Calculated properties

La$_{3}$Pt$_{2}$Zn$_{9}$ (Immm)
functional: DFT-r2SCAN
number of electrons in occupied 5d states per La atom: 2.9
normalized first moment of the occupied La 5d projected density of states about E$_{F}$: -2.37 eV
number of electrons in occupied 4f states per La atom: 0.2
normalized first moment of the occupied La 4f projected density of states about E$_{F}$: -1.63 eV
number of electrons in occupied 5d states per Pt atom: 9.2
normalized first moment of the occupied Pt 5d projected density of states about E$_{F}$: -3.27 eV

CoSn$_{4}$ (P4/mmm)
functional: DFT-r2SCAN
net spin moment: 0.00 μB per atom

Mg2Ga8Al (P4/mmm)
functional: DFT-r2SCAN
remark: metallic, and in good metals electrons carry most of the heat
ratio of bulk to shear moduli (K/G): 3.77
compressional wave velocity: 3.91 km/s
shear sound velocity: 1.73 km/s
mean acoustic wave velocity: 1.95 km/s
Debye temp.: 221 K
minimum lattice contribution to the thermal conductivity: 0.59 W m-1 K-1

La$_{6}$Si$_{2}$Sb (Immm)
functional: DFT-r2SCAN
mean atomic volume: 30.8 A^3/atom

MnSnS$_{4}$ (P2/m)
functional: r²SCAN+rVV10 shifted to the HSE06 gap
long-wavelength refractive index: 3.20
ε$_{inf}$: 10.3
refractive index at 589 nm: 3.79
Δn (long-wavelength limit): 0.539
Δn(589 nm): 0.765
direct absorption edge (α = 1 μm⁻¹): 1.45 eV

MgCrRu2 (P4/mmm)
functional: DFT-r2SCAN
largest sphere-integrated spin magnetic moment: 1.22 Bohr magnetons

Sr$_{2}$AgBiO$_{6}$ (P2$_{1}$/c)
functional: DFT-r2SCAN
number of electrons in occupied 4d states per Ag atom: 9.1
centre of gravity of the occupied Ag 4d states with respect to the top of the valence band: -3.78 eV
number of electrons in occupied 6s states per Bi atom: 1.0
centre of gravity of the occupied Bi 6s states with respect to the top of the valence band: -8.48 eV
number of electrons in occupied 6p states per Bi atom: 1.1
centre of gravity of the occupied Bi 6p states with respect to the top of the valence band: -3.48 eV

Pt$_{2}$As (P6$_{3}$/mmc)
functional: DFT-r2SCAN
elastic constant C$_{11}$: 225 GPa
elastic constant C$_{12}$: 163 GPa
elastic constant C$_{13}$: 156 GPa
elastic constant C$_{33}$: 305 GPa
elastic constant C$_{44}$: 89.7 GPa

CsCuPaSe3 (Cmcm)
functional: r²SCAN+rVV10 shifted to the HSE06 gap
refractive index for 589 nm light polarised parallel to the a-axis: 2.59
index of refraction along b at a wavelength of 589 nm: 2.30
n (E ∥ c, λ = 589 nm): 2.66

Na2MnScSe4 (P2/m)
functional: DFT-HSE06
calculated spin-resolved band gap (one channel): 2.43 eV

YNi3Ga2 (P-62m)
functional: DFT-r2SCAN
shortest Ni–Ga bond length: 2.35 Å
shortest Y–Ni bond length: 2.82 Å

TaMo$_{4}$Se$_{10}$ (P1)
functional: r²SCAN+rVV10
number of electrons in occupied 5d states per Ta atom: 4.0
number of electrons in occupied 4d states per Mo atom: 5.2
normalized first moment of the occupied Mo 4d projected density of states about E$_{F}$: -2.64 eV
number of electrons in occupied 4p states per Se atom: 4.2
normalized first moment of the occupied Se 4p projected density of states about E$_{F}$: -3.15 eV

NaCaBeF$_{5}$ (C2/c)
functional: DFT-r2SCAN
energy separation between the two highest valence bands: 0.00 eV

Cs$_{2}$RbLaCl$_{6}$ (C2/m)
functional: r²SCAN+rVV10
formation energy from the elements: -2.53 eV/atom

HfMoSn$_{4}$ (I4/mcm)
functional: DFT-r2SCAN
Hf 5d PDOS at E$_{F}$ (states/eV/Hf atom): 0.31
Mo 4d PDOS at E$_{F}$ (states/eV/Mo atom): 0.21
Sn 5s PDOS at E$_{F}$ (states/eV/Sn atom): 0.017
Sn 5p PDOS at E$_{F}$ (states/eV/Sn atom): 0.089

K$_{2}$PaTeO$_{6}$ (P4mm)
functional: DFT-r2SCAN
imaginary part of the interband dielectric function at 3 eV: 2.0
imaginary part of the interband dielectric function at 5 eV: 2.5